Simulation summary

DFT (PBEsol) predicts that the BaCaF₄ (112̄0) surface in R3̄m (6.2 Å film) has an ionisation energy of 6.25 eV.
DFT-LDA predicts that Al₄GaIn₂O₁₂Sc in P1 (remark: doubtful: it includes the strain energy of another functional's geometry) has a ΔH_mix relative to InGaAl₂O₆ (Cm) and InScAl₂O₆ (Cm) of 21.40 meV atom⁻¹.
DFT (r2SCAN) gives a neutral Si interstitial in GeSiC2 in P3m1 (36-atom cell) a calculated E_LUMO − E_HOMO of 0.000 eV.
DFT-LDA gives a Ga dopant on an Al site (Ga_Al) (next to 1 As and 3 Sb) in Al₃AsBiSb in P3m1 (1 in 12) an energy of substitution of 0.16 eV.
DFT (r2SCAN) predicts that a two-dimensional crystal of GeSSe in P2/m (2 layers) (remark: doubtful: the gap is so narrow that the bands may be crossed or inverted) has a calculated Eg (direct) of 0.359 eV.
DFT (PBEsol) predicts that a (001)-oriented surface of nickel (Ni) (5.2 Å film) has a workfunction of 5.03 eV. In experiments on it, the work function is 5.22 eV ((001) face).
hybrid DFT (HSE06) gives the Ge₃Sn (101̄0) surface in P3̄m1 (10.8 Å film, hydrogen-capped) a calculated band gap Eg of 0.96 eV.
DFT (PBEsol) predicts that Cd substituting for Ga in YGa2 in P6/mmm (1 in 16) has a DOS within ~0.4 eV of EF of 0.436 states/eV per atom.